When orthorhombic TaTi3Si4 [Pmmm] (+0.8% uniaxial strain along [100]) is calculated with DFT-PBEsol, the longest distance from Ti to its first shell of neighbours is 2.884 Å and the mean transverse strain is -0.270 %.
When CaF2 (fluorite, Fm-3m) is measured, the band gap is 12.2 eV (low temperature). When CaF2 [P42/mnm] is calculated with DFT-PBE, the calculated band gap is 6.75 eV.
We ran SevenNet-l3i5 (machine-learned potential) on rhombohedral ZnHfO3 [R3c] (+2% biaxial strain in the (11-20) plane, other dimensions held) (remark: doubtful: a control may not isolate what it is meant to, or may not be quite as described) and found that its energy relative to the unstrained cell is 8.620 meV/atom and its mean in-plane stress, positive in tension is 5.252 GPa.
When monoclinic ordered HgS0.5Se0.5 [Cm] (+1.2% biaxial strain in the (001) plane) is calculated with DFT-PBEsol, the volume is 27.5 Å³ per atom.
We ran DFT-r2SCAN on orthorhombic KBiHf2O6 [Amm2] (at 5 GPa) and found that its volume is 13.6 Å³ per atom.
We ran rev-vdW-DF2 on trigonal SnSeTe [P3m1] (on the lattice of PtSeTe) and found that its density of states within about 0.2 eV of the Fermi level is 0.398 states/eV per atom.
We ran DFT-PBEsol on L12 Fe3Ni (remark: doubtful) and found that its volume is 10.8 Å³ per atom.
We ran DFT-PBEsol on tetragonal CoAgAl2 [P4/mmm] (-3% biaxial strain in the (001) plane, other dimensions held) and found that its lowest optical phonon at the zone centre (negative if imaginary) is 104.2 cm⁻¹.
When orthorhombic CaHf2O5 [Cmcm] is calculated with DFT-r2SCAN, the lattice constant a is 3.944 Å, the lattice constant b is 10.69 Å, the lattice constant c is 10.91 Å, the density is 6.886 g/cm³, the mean distance to the nearest neighbour is 2.046 Å and the shortest distance from Hf to its first shell of neighbours is 1.968 Å.
When orthorhombic ordered W0.25Mo0.75Se2 [Imm2] is calculated with r2SCAN+rVV10 (remark: doubtful), the mean electron mass is 0.55 electron masses.
We ran rev-vdW-DF2 on trigonal SnGe6C [P3m1] (+1% uniaxial strain along [0001]) and found that its density of states within about 0.2 eV of the Fermi level is 0.059 states/eV per atom.
Experiment gives HgS (P3121) at ambient pressure a band gap of 2.1 eV (red form). We ran DFT-PBE on NaCl-type HgS (at 6 GPa) and found that its calculated band gap is 0.00 eV.
We ran DFT-PBEsol on tetragonal Hf4N3 [I4/mmm] (+0.75% uniaxial strain along [001]) and found that its volume is 13.0 Å³ per atom.
We ran DFT-PBE on Ti2SeS [Imm2] (+0.75% biaxial strain in the (100) plane) and found that its lattice constant a is 3.327 Å, its lattice constant b is 6.676 Å, its lattice constant c is 5.840 Å, its density is 5.294 g/cm³, its mean distance to the nearest neighbour is 2.535 Å and its shortest distance from Ti to its first shell of neighbours is 2.528 Å.
When hexagonal Zn2In2O5 [P63/mmc] is calculated with DFT-PBEsol, the energy of formation is -1.50 eV per atom.
We ran MACE-MPA-0 (machine-learned potential) on orthorhombic MgPd3 [Cmmm] (-1.2% uniaxial strain along [001]) and found that its volume is 15.7 Å³ per atom.
We ran rev-vdW-DF2 on trigonal Pb2SnI6 [P3m1] (+4.5% biaxial strain in the (0001) plane, other dimensions held) and found that its calculated smallest direct gap is 1.995 eV.
We ran GW (G₀W₀@PBEsol) on trigonal HfSi5C6 [P3m1] and found that its calculated smallest direct gap is 1.797 eV.
When a 2D sheet of ordered SnGePI0.5Br0.5 (-0.75% biaxial strain in its plane) is calculated with DFT-HSE06, the calculated smallest direct gap is 1.500 eV.
We ran MACE-MPA-0 (machine-learned potential) on NdRu3Si2 [P6/mmm] and found that its energy of formation is -0.65 eV per atom.
When monoclinic Pd2Ag7Cu3Sn4 [Pm] is calculated with PET-OMat-S (machine-learned potential), the energy of formation is -0.07 eV per atom.
When tetragonal NbWO5 [I4mm] is calculated with rSCAN, the density of states within about 0.2 eV of the Fermi level is 0.272 states/eV per atom.
We ran DFT (LDA) on YSc2InN4 [P1] and found that its energy of formation is -1.87 eV per atom.
When rhombohedral BaCaOS [R3m] is calculated with SevenNet-l3i5+D3(BJ) (machine-learned potential) (remark: without LO-TO splitting), the top optical phonon is 339 cm⁻¹.